First-principles data

compound	case	method	closest bonding distance of adsorbate N to surface Zn [angstrom]	largest change in N-H bond length on adsorption [angstrom]
NH₂ on wurtzite-type ZnO(101̄0) bearing 3.0 singly coordinated OH, 3.0 bridging OH and 3.0 molecular H₂O per nm²	coverage 0.75 per nm², intact	r2SCAN+rVV10	2.25	-0.005